rev-vdW-DF2 gives an ordered monolayer of the carboxylic acid C8H8O2 (R-COOH → RCOO* + H*, R = benzyl, H* on a surface anion) on rutile SnO2, clean (110) surface (2.33 molecules per nm², 1 per cell) (remark: sensitive to the slab's thickness) a mean number of bonds to the surface of 2 per molecule and a mean bond length from the molecule's O to the surface's Sn of 2.19 Å.

r2SCAN on HSE06 geometries gives the Ge-F pair (Ge_Al–F_O) in sapphire (aluminum(III) oxide) (charge +1, spin 1/2, about C1 symmetry, nucleus: Ge with 5 O at 1.88 to 2.13 Å, part of the defect and with the most spin) (remark: this charge is never the stable one) a quadrupole coupling eQVzz/h of ⁷³Ge of 24.1 MHz and a net spin on the atom (in its Voronoi cell) of 0.443 electrons.

ωB97M(2) with measured sublimation enthalpies gives the reaction Pt(MeCp)(CH3)3(g) + 3/8 CH3OH(g) → Pt(s) + cyclo[C(CH2)CHCHCHCH](g) + 3/2 C2H2(g) + 3/8 CO(g) + 17/4 H2(g) (remark: the same calculation in ωB97M-V missed its lab check) a reaction enthalpy at 298 K of 4.62 eV.

optB88-vdW//rev-vdW-DF2 predicts that AlCl3 adsorbed on Rh(100) (remark: the same calculation in rev-vdW-DF2 missed its lab check) has an adsorption energy (negative if bound) of -2.41 eV and a formation energy (against Al(s), HCl(g) and H2(g)) of -5.69 eV.